Computed values

We ran r2SCAN+rVV10 on UTe2Cl2 [No. 12] and found that its ΔEf is -1.4 eV/atom.
We ran DFT (r2SCAN) on Ni4CuAl [P-1] and found that its mean Ni Bader volume is 12.3 Å³, its mean Cu Bader volume is 11.6 Å³ and its mean Al Bader volume is 5.4 Å³.
When GaNi15Mn4 [No. 123] is calculated with DFT (r2SCAN), the ρλ figure of merit along the worst transport axis is 16.0 ×10⁻¹⁶ Ω m² and the transport spin polarization is 52 %.
We ran r2SCAN+rVV10 on FeCaB [No. 129] and found that its average interband contribution to Im(ε) in the 800–2500 nm range is 21.
We ran r2SCAN+U on K2Cu3FeF12 [P1] and found that its mean K Bader volume is 21.8 Å³, its mean Cu Bader volume is 8.3 Å³, its mean Fe Bader volume is 7.1 Å³ and its mean F Bader volume is 14.7 Å³.
We ran DFT (r2SCAN) on Sc2Se3O10 [No. 14] and found that its average QTAIM charge of Sc is 2.20 e, its average QTAIM charge of Se is 2.44 e and its average QTAIM charge of O is -1.17 e.
We ran DFT (r2SCAN) on Ga7Mg12Ba2 [No. 147] and found that its average QTAIM charge of Ba is 1.15 e, its average QTAIM charge of Mg is 1.39 e and its average QTAIM charge of Ga is -2.72 e.
We ran DFT (r2SCAN) on Ag3Co2La8 [No. 12] and found that its density of electronic states at εF is 0.93 per eV per atom.